DFT results

formula & system & functional & C-O distance in the transition state (breaking bond) [Å] & magnitude of the transition state's imaginary frequency (rigid slab) [cm-1] & net Bader charge on the adsorbate in the transition state [e] & zero-point correction to the forward barrier [eV] \\
\hline
reaction HCOOH* → HCO* + OH* on Mo(110) precovered with 1.1 PhMe per nm² & surface cell area 1.75 nm² & rev-vdW-DF2 & 1.76 & 357 & -1.18 & -0.08 \\
O-transfer step from adsorbed CCCH2CH2CH(O)CO to the Ir(100) surface, CCCH2CH2CH(O)CO* → CCCH2CH2CH(C)O* + O* & - & rev-vdW-DF2 & 1.92 & 379 & -1.56 & -0.06 \\